Calculated properties

1. monoclinic As6 Mo3 Nb1 (space group Cm, no. 8), neutral molybdenum vacancy (next to 6 As, 3 Mo and 2 Nb), supercell size: 30 atoms, reference: pure elements: r2SCAN+D3(BJ)-ATM energy of formation 2.64 eV
2. cubic Co6 Nb1 Ti1 (space group Fm-3m, no. 225), neutral hydrogen at an interstitial site, supercell size: 32 atoms, reference: pure elements: DFT-LDA (remark: doubtful: it includes the strain energy of another functional's geometry) energy of formation -0.95 eV
3. triclinic Ge1 Si1 (space group P1, no. 1), neutral silicon vacancy (site 4 of 7), Ge-rich case, periodic cell with 28 atoms: SevenNet-l3i5 (machine-learned potential) energy of formation 1.90 eV
4. tetragonal Ag4 Ba2 Ge3 Sn1 (space group P-4m2, no. 115), neutral germanium self-interstitial, supercell size: 30 atoms, reference: pure elements: DFT (PBEsol) (remark: doubtful) energy of formation 1.26 eV
5. orthorhombic Hf1 O2 Se2 Zr1 (space group Pmm2, no. 25), neutral hafnium-on-zirconium antisite defect, supercell size: 24 atoms, reference: pure elements: DFT (PBEsol) (remark: doubtful) energy of formation -0.13 eV
6. hexagonal Al1 Cu1 Mg14 (space group P-6m2, no. 187), neutral copper self-interstitial, supercell size: 48 atoms, reference: pure elements: PET-OMat-S (machine-learned potential) energy of formation 0.23 eV
7. rhombohedral magnesium orthogermanate (Mg2GeO4) (space group R-3, no. 148), neutral magnesium vacancy (site 1 of 2), supercell size: 42 atoms, reference: pure elements: DFT (PBEsol) energy of formation 9.55 eV
8. TiMo7 (space group P2/m), neutral Mo vacancy (site 1 of 4), 32-atom cell, Mo-rich: DFT (PBEsol) energy of formation 3.66 eV
9. trigonal Ba3 Fe2 La1 O9 (space group P-3m1, no. 164), neutral barium vacancy (12-fold site), supercell size: 30 atoms, reference: pure elements: r2SCAN+rVV10 energy of formation 9.01 eV
10. monoclinic Ge4 S2 Sn1 Te3 (space group Cm, no. 8), neutral tellurium vacancy (site 1 of 3), supercell size: 30 atoms, reference: pure elements: DFT (PBEsol) energy of formation 1.89 eV
11. orthorhombic Ge2 Pt5 Si3 Ti5 (space group Imm2, no. 44), neutral germanium-on-silicon antisite defect (site 2 of 2), supercell size: 30 atoms, reference: pure elements: OFR2 (remark: doubtful: it includes the strain energy of another functional's geometry) energy of formation 0.20 eV
12. tetragonal Cu1 Ir9 V2 (space group P4/mmm, no. 123), neutral iridium vacancy (site 4 of 4), supercell size: 48 atoms, reference: pure elements: optB86b-vdW (remark: doubtful: it includes the strain energy of another functional's geometry) energy of formation 2.25 eV
13. trigonal Ge2 S1 Sn1 Te2 (space group P3m1, no. 156), neutral tin vacancy, supercell size: 24 atoms, reference: pure elements: DFT (PBEsol) energy of formation 0.85 eV
14. monoclinic Fe1 O6 Ru1 Sr2 (space group C2/m, no. 12), neutral strontium vacancy, supercell size: 40 atoms, reference: pure elements: r2SCAN meta-GGA energy of formation 8.60 eV
15. orthorhombic C4 Cr2 Mo1 W1 (space group Pmm2, no. 25), neutral chromium vacancy (site 1 of 2), supercell size: 32 atoms, reference: pure elements: r2SCAN meta-GGA energy of formation 5.48 eV
16. cubic Ni1 Ta3 (space group Pm-3n, no. 223), neutral nitrogen at an interstitial site, Ni-rich case, periodic cell with 32 atoms: DFT-LDA (remark: doubtful: it includes the strain energy of another functional's geometry) energy of formation -1.47 eV
17. trigonal At3 K1 Rb2 (space group P-3m1, no. 164), neutral rubidium vacancy, supercell size: 24 atoms, reference: pure elements: r2SCAN+D3(BJ) (remark: doubtful: it includes the strain energy of another functional's geometry) energy of formation 4.55 eV
18. tetragonal Cu1 Ge1 Mn2 (space group P4/mmm, no. 123), neutral germanium vacancy, supercell size: 32 atoms, reference: pure elements: DFT-LDA (remark: doubtful: it includes the strain energy of another functional's geometry) energy of formation 3.83 eV
19. tetragonal Ca2 Pt3 Rh1 Sn4 (space group P-4m2, no. 115), neutral rhodium-on-platinum antisite defect (4-fold site), supercell size: 30 atoms, reference: pure elements: r2SCAN meta-GGA energy of formation 0.08 eV
20. Ti4VCrN6 (space group C2/m), neutral Ti vacancy (site 1 of 2), 24-atom cell, from the pure elements: DFT (PBEsol) energy of formation 3.23 eV
21. triclinic Ag4 Au3 Pt1 (space group P-1, no. 2), neutral platinum vacancy, supercell size: 32 atoms, reference: pure elements: r2SCAN meta-GGA energy of formation 1.12 eV
22. tetragonal Al2 Co1 Mn2 Ni2 Pt1 (space group P-4m2, no. 115), neutral cobalt vacancy, supercell size: 32 atoms, reference: pure elements: DFT (PBEsol) energy of formation 1.34 eV
23. monoclinic Pb3 S5 Zn2 (space group Cm, no. 8), neutral sulfur-on-lead antisite defect (site 3 of 3), supercell size: 30 atoms, reference: pure elements: HSE06 hybrid DFT (remark: doubtful: it includes the strain energy of another functional's geometry) energy of formation 2.24 eV
24. triclinic Al1 As2 In2 P1 (space group P1, no. 1), neutral indium vacancy (site 4 of 4), supercell size: 24 atoms, reference: pure elements: MACE-MPA-0 (machine-learned potential) energy of formation 2.73 eV
25. tetragonal Mg5 Sr1 Y4 (space group P4/mmm, no. 123), neutral magnesium vacancy (site 3 of 3), supercell size: 40 atoms, reference: pure elements: DFT (PBEsol) energy of formation 1.65 eV
26. monoclinic As2 In5 N2 Sb1 (space group Cm, no. 8), neutral indium vacancy (site 1 of 5), supercell size: 30 atoms, reference: pure elements: DFT (PBEsol) energy of formation 2.49 eV
27. trigonal lithium hexafluorotitanate (Li2TiF6) (space group P-31m, no. 162), neutral fluorine vacancy, supercell size: 27 atoms, reference: pure elements: HSE06 hybrid DFT (remark: doubtful: it includes the strain energy of another functional's geometry) energy of formation 4.95 eV
28. Pb7HgTe8 (space group Pmmm), neutral Pb vacancy (site 4 of 4), 32-atom cell, from the pure elements: HSE06 hybrid DFT (remark: doubtful: it includes the strain energy of another functional's geometry) energy of formation 2.44 eV
29. Ca2RhPd (space group Fm-3m), neutral H interstitial, 32-atom cell, from the pure elements: PET-OMat-S (machine-learned potential) energy of formation -0.67 eV
30. tetragonal Mo1 Ru1 V2 (space group P4/mmm, no. 123), neutral vanadium-on-ruthenium antisite defect, supercell size: 32 atoms, reference: pure elements: SevenNet-0 (machine-learned potential) energy of formation 0.12 eV
31. triclinic Pt5 Sb1 Sr1 (space group P-1, no. 2), neutral platinum-on-antimony antisite defect, supercell size: 42 atoms, reference: pure elements: r2SCAN meta-GGA energy of formation 2.19 eV
32. trigonal Ir1 Mg1 P1 (space group P31m, no. 157), neutral oxygen at an interstitial site, supercell size: 27 atoms, reference: pure elements: DFT (PBEsol) energy of formation 0.04 eV